DFT results

DFT-r2SCAN gives a Ga atom (neighbours O at 1.81, 1.82 and 1.83 Å; nearest metal In at 3.14 Å; 1.89 Å from the defect) at an O vacancy (charge +1; the missing O was bonded to 2 In and 1 Ga; nearest metals Ga at 1.9 Å, In at 2.0 Å, In at 2.5 Å, Ga at 3.3 Å and In at 3.7 Å) in amorphous InGaZnO4 of low density (4.75 g/cm³) (remark: not checked against measurements; a learned potential made the glass; this method's Ga and In couplings were 30 to 70% too small in two measured radicals; the isotropic part lacks core polarization; this form is never the stable one in HSE06) an A_iso(⁶⁹Ga) of 497 MHz, a ⁶⁹Ga hyperfine tensor principal component with the smallest absolute value of 456 MHz, a principal value of A(⁶⁹Ga) with the second-largest magnitude of 457 MHz and a largest-magnitude principal value of the ⁶⁹Ga hyperfine tensor of 577 MHz.